Computed values

Compound  System  Theory  Remark  ETS relative to the separated reactants [eV]  ΔE‡ (from the adsorbed state) [eV]  Inhibitor-induced shift in transition-state energy (inhibited minus uninhibited surface, each at its best site) [eV]  Reaction energy with the products still adsorbed, referenced to the separated reactants [eV]  Overall energy change of reaction from isolated reactants to isolated products [eV]
amorphous SiO2 with 4.1×10¹⁴ OH/cm²  reaction O-H* + Ru(acac)2(CO)2 → O-Ru(acac)(CO)2* + Hacac (Ru(acac)2(CO)2 = bis(acetylacetonato)dicarbonylruthenium) at a full inhibitor layer of bis(dimethylamino)dimethylsilane (bound by SiMe2(NMe2)2 + H* → SiC4H12N* + C2H7N; 2.1 per nm²), less one molecule per cell,, A = 1.45 nm² per cell  r2SCAN+rVV10  not checked against measurements; one patch of a glass that a learned potential made; the reference layer relaxed to a lower form; the slab has a lower form  0.74  1.82  0.95  -0.02  0.93